1. WHfSTe3 (space group P3m1), V substituting for Hf, 1 in 4: rev-vdW-DF2 DOS near E$_F$ (about ±0.4 eV) 0.527 states/eV per atom
2. BN (space group P$\bar{6}$m2, No. 187): rev-vdW-DF2 length of lattice vector a 2.513 Å, unit-cell edge length c 6.496 Å, volumetric mass density 2.320 g/cm^3, average nearest-neighbour interatomic distance 1.451 Å, average interlayer spacing 3.248 Å; vs measured: a = 2.504, c = 6.674 Å (α-BN, graphite type); BN (phase not stated): density 2.27 g/cm³ (theoretical full density, non-cubic form)
3. RbMgBO$_3$ (space group P6$_3$/mmc, No. 194), B-site Si, 1 of 6 replaced: TPSS (remark: doubtful: it includes the strain energy of another functional's geometry) ΔE$_{sub}$ 1.30 eV
4. TiMoNi4 (space group C2/m), (110) surface, 10.1 Å film: PBEsol workfunction 4.58 eV